Calculated properties

## wurtzite MnO
r2SCAN, with HSE06's ε∞ results
maximum longitudinal piezoelectric voltage coefficient: 158.6 mV m/N
highest piezoelectric coupling k² for thickness-longitudinal vibration: 4.9 %
max. thickness-shear k²: 15.9 %
(e<sub>31</sub>,f²/ε)_max: 13.4 GPa